Within r²SCAN, La2PtCuGe4 in #38 is found to have a Fermi-level DOS including spin-orbit effects of 0.32 per eV per atom.
Within r²SCAN, Ca2Pd3Sb4 in I4/mmm is found to have a 4d-projected electron count per Pd site in the occupied bands of 9.4, a band center ε_4d − E_F of occupied Pd states of -3.35 eV, a 5s-projected electron count per Sb site in the occupied bands of 1.7, a band center ε_5s − E_F of occupied Sb states of -9.52 eV, a 5p-projected electron count per Sb site in the occupied bands of 3.7 and a band center ε_5p − E_F of occupied Sb states of -3.17 eV.
Tl2VI4Cl2 in #12 was studied in r²SCAN+U+rVV10, where its V-projected spin moment magnitude from a calculation with spin-orbit coupling equals 1.06 μ_B and its net spin magnetisation including spin-orbit coupling equals 1.02 μB per formula unit.
Within r²SCAN, Rh3Ir2 in #11 is found to have a hyperbolic spectral bandwidth Δ(ħω) of 0.00 eV and a mean imaginary part of the interband dielectric function from 800 to 2500 nm of 68.